{"compound": "elpasolite Cs2LiCeCl6", "method": "PBEsol with Hubbard-I f levels", "calculated Hubbard-I band gap, where it vanishes or is determined by a 4f level [eV]": 3.7}
{"compound": "PrPt4B", "space_group": "P6/mmm", "method": "PBEsol with Hubbard-I f levels", "calculated Hubbard-I band gap, where it vanishes or is determined by a 4f level [eV]": 0.0}
{"compound": "EuCN2", "space_group": "Pnma", "method": "PBEsol with Hubbard-I f levels", "calculated Hubbard-I band gap, where it vanishes or is determined by a 4f level [eV]": 2.2}